PBEsol gives a germanium-for-carbon substitution (site 2 of 4) in titanium niobium aluminum carbide (TiNb₇Al₄C₄) [P3m1, no. 156] (6.25% Ge doping) a D(E) averaged from about 0.4 eV below to about 0.4 eV above E_F of 0.373 states/eV per atom.
PBEsol gives tantalum rhenium silicide (Ta₉Re₂Si₁₆) [P1, no. 1] (two solute atoms near each other) a D(E) averaged from about 0.4 eV below to about 0.4 eV above E_F of 0.345 states/eV per atom and an energy of the pair relative to the two isolated defects of -1.257 eV.
v2-sregTM gives a tungsten-for-titanium substitution (site 3 of 3) in zirconium titanium nitride (Zr₂Ti₅N₇) [I4/mmm, no. 139] (10% W doping) a D(E) averaged from about 0.4 eV below to about 0.4 eV above E_F of 0.405 states/eV per atom.
HSE06 gives Al substituting for B in W2FeB2 [P4/mbm] (1 in 12) a D(E) averaged from about 0.4 eV below to about 0.4 eV above E_F of 0.326 states/eV per atom, a near-E_F spin polarization of 12.96 %, a net μ_spin per cell of 16.33 Bohr magnetons and a maximum local spin moment of 2.702 Bohr magnetons.